DFT results

r2SCAN gives triclinic magnesium pyroborate a mean on site force constant (Mg) of 174 N/m, a mean on site force constant (B) of 643 N/m and a mean on site force constant (O) of 374 N/m.

r2SCAN+rVV10 predicts that luzonite-type In0.75Ga0.25As (P-43m) (at 600 K) has a frequency below which heat is carried (50%) of 37 cm-1 and a frequency below which heat is carried (90%) of 93 cm-1.

HSE06 + spin-orbit coupling gives BeSnAsP (I212121) a undoped conductivity over relaxation time (a, 900 K) of 0.0021 ×10¹⁸ per Ω m s, a undoped conductivity over relaxation time (b, 900 K) of 0.0021 ×10¹⁸ per Ω m s and a undoped conductivity over relaxation time (c, 900 K) of 0.00099 ×10¹⁸ per Ω m s.

r2SCAN predicts that ordered Sn0.25Ge0.75O2 (Immm) (at 300 K) has a lattice thermal conductivity (a) of 29 W/(m K), a lattice thermal conductivity (b) of 23 W/(m K) and a lattice thermal conductivity (c) of 16 W/(m K).

r2SCAN+U gives CaV4O9 (P4/n) (at 600 K) a median speed (heat carriers along the best direction) of 2.6 km/s and a median lifetime (heat carriers along the best direction) of 4.8 ps.

r2SCAN predicts that Na2CuAs (Cmcm) has an isochoric specific heat at 298 K of 0.517 J/(g K).

r2SCAN+rVV10 predicts that MgZnSe2 (Pna21) (at 300 K) has a frequency below which heat is carried in 100 nm grains (50%) of 56 cm-1 and a frequency below which heat is carried in 100 nm grains (90%) of 111 cm-1.

r2SCAN gives CuBSeS (Cc) a band gap's slope at 300 K of -0.06 meV/K, a band gap's zero point shift of -53 meV, a band gap's shift at 300 K of -58 meV, a band gap's change from 0 to 300 K of -5 meV and a mean electronic permittivity of 8.40.

r2SCAN predicts that Nb3B3C (Cmcm) has a plasma energy of 4.1 eV, a root mean square Fermi speed of 0.55 ×10⁶ m/s, a coupling weighted logarithmic mean phonon energy of 26 meV, a coupling weighted root mean square phonon energy of 40 meV, a lambda times mean square phonon energy of 840 meV² and a phonon energy below which half of lambda lies of 24 meV.

r2SCAN+U gives the barium manganese zirconium oxide Ba2MnZrO6 (Fm-3m) (at 300 K) a cubic forces at classical thermal displacements percent of harmonic of 13, a four phonon percent of heat carrying phonons scattering of 4 and a tunnelling percent of conductivity of 3.

r2SCAN predicts that sodium hexafluorotitanate (P321) (at 300 K) has a frequency below which heat is carried (50%) of 36 cm-1 and a frequency below which heat is carried (90%) of 166 cm-1.

r2SCAN predicts that ordered Hf0.875Zr0.125O2 (P1) (remark: signs depend on the cell's orientation) has an ions' part of the Pockels coefficient (r31) of -4.28 pm/V, an ions' part of the Pockels coefficient (r32) of 4.19 pm/V, an ions' part of the Pockels coefficient (r61) of -2.53 pm/V, an ions' part of the Pockels coefficient (r62) of 2.48 pm/V, an ions' part of the Pockels coefficient (r12) of -1.80 pm/V and an ions' part of the Pockels coefficient (r21) of 1.57 pm/V.